Computed values

* monoclinic Sc2InYN4 (#10): DFT-PBE hole effective mass (harmonic mean over directions) 0.420 m_0
* orthorhombic Ta2O5 (#65), biaxially strained by -0.5% in the (100) plane: DFT (r2SCAN) hole effective mass (harmonic mean over directions) 2.095 m_0, elastic strain energy 1.254 meV atom⁻¹, average of the two in-plane principal stresses (tension taken as positive) -2.636 GPa